crystal; space group; system; theory; remark; result
BaSr3Zn2; C2/m; (110) surface, 4.3 Å film; GGA-PBEsol; -; density of states within about 0.2 eV of the Fermi level 1.281 states/eV per atom
tetragonal Hf3Te2; I4/mmm, tetragonal; free-standing 2D crystal, 3 layers thick; HISS; -; density of states within about 0.2 eV of the Fermi level 0.275 states/eV per atom
tetragonal TiMoC; I4_1md, tetragonal; -; GGA-PBEsol; -; "density of states within about 0.2 eV of the Fermi level 0.709 states/eV per atom; shear modulus (Hill average) 83.21 GPa; Young's modulus (Hill average) 220.5 GPa; elastic constant C11 458.3 GPa; elastic constant C12 142.4 GPa; elastic constant C13 112.7 GPa"
orthorhombic LaYPd2In4; Amm2, orthorhombic; (010) facet, 11.4 Å thick; HSE06 hybrid DFT; doubtful; density of states within about 0.2 eV of the Fermi level 0.401 states/eV per atom
Sc4Rh2AuCu; R-3m; (10-10) surface, 4.0 Å film; r2SCAN meta-GGA; -; density of states within about 0.2 eV of the Fermi level 0.773 states/eV per atom
rhombohedral MgCu2Zn4; R-3m, rhombohedral; (0001) facet, 18.5 Å thick; DFT-LDA; -; density of states within about 0.2 eV of the Fermi level 0.284 states/eV per atom
monoclinic Fe4ZnGa; C2/m, monoclinic; -; HISS; -; "density of states within about 0.2 eV of the Fermi level 0.237 states/eV per atom; spin polarisation near the Fermi level -7.01 %; largest spin moment on one atom 2.929 μB"
RhSn; P63/mmc; (11-20) surface, 7.8 Å film; GGA-PBEsol; -; density of states within about 0.2 eV of the Fermi level 0.388 states/eV per atom
Mg2ScSn3; -; (100)-oriented slab, ~9 Å slab cut parallel to {110} of the tetragonal parent structure, with Cd occupying the outermost Mg sites; r2SCAN meta-GGA; doubtful; density of states within about 0.2 eV of the Fermi level 0.577 states/eV per atom
tetragonal BaSr2Zn; P4/mmm, tetragonal; -; SOGGA; -; "density of states within about 0.2 eV of the Fermi level 1.147 states/eV per atom; mean Fermi velocity 2.995 10⁵ m/s"
Zr3O2; R-3c; (10-11) surface, 6.9 Å film; MS-PBEl; -; density of states within about 0.2 eV of the Fermi level 0.680 states/eV per atom
tetragonal SrMgAg5; I-4m2, tetragonal; -; GGA-PBEsol; -; "density of states within about 0.2 eV of the Fermi level 0.395 states/eV per atom; shear modulus (Hill average) 25.60 GPa; Young's modulus (Hill average) 68.63 GPa; elastic constant C11 104.1 GPa; elastic constant C12 67.50 GPa; elastic constant C13 43.09 GPa"
tetragonal Ta5Mo4Ni; P4/mmm, tetragonal; (110) facet, 6.8 Å thick; r2SCAN meta-GGA; -; density of states within about 0.2 eV of the Fermi level 0.952 states/eV per atom
orthorhombic Co3Si; Cmcm, orthorhombic; (010) facet, 7.3 Å thick; GGA-PBEsol; -; "density of states within about 0.2 eV of the Fermi level 1.238 states/eV per atom; spin polarisation near the Fermi level -49.64 %; largest spin moment on one atom 1.799 μB"
hexagonal CaIn2; P6_3/mmc, hexagonal; -; GGA-PBEsol; -; density of states within about 0.2 eV of the Fermi level 0.170 states/eV per atom
BaAuGa2; -; (001) film, about 14 Å thick (on the ordered crystal's own axes), with Al for the outermost Ga; GGA-PBEsol; -; density of states within about 0.2 eV of the Fermi level 0.579 states/eV per atom
CsCl-type LiTl; -; -; GGA-PBEsol; -; "density of states within about 0.2 eV of the Fermi level 0.335 states/eV per atom; mean Fermi velocity 13.18 10⁵ m/s"
SrInP; P4/nmm; (100) surface, 10.7 Å film; TM; -; density of states within about 0.2 eV of the Fermi level 0.383 states/eV per atom
monoclinic Ag2Al; P2_1/m, monoclinic; (010) facet, 7.5 Å thick; r2SCAN meta-GGA; -; density of states within about 0.2 eV of the Fermi level 0.256 states/eV per atom
tetragonal AuAg5; P4/mmm, tetragonal; -; AM05; -; density of states within about 0.2 eV of the Fermi level 0.247 states/eV per atom
Sc2CoGa; -; (110)-oriented slab, thickness t ≈ 9 Å; GGA-PBEsol; not the ground state; "density of states within about 0.2 eV of the Fermi level 0.788 states/eV per atom; largest spin moment on one atom 0.000 μB"
TiAg; -; (101)-oriented slab, t ≈ 14 Å, outermost Ag atoms replaced with Cu; HSEsol; -; density of states within about 0.2 eV of the Fermi level 0.417 states/eV per atom
V4N2PAs; P-6m2; (11-20) surface, 7.5 Å film; r2SCAN+SOC; -; density of states within about 0.2 eV of the Fermi level 0.648 states/eV per atom
cubic IrPdCuGa; F-43m, cubic; (110) facet, 6.3 Å thick; r2SCAN+SOC; -; density of states within about 0.2 eV of the Fermi level 0.673 states/eV per atom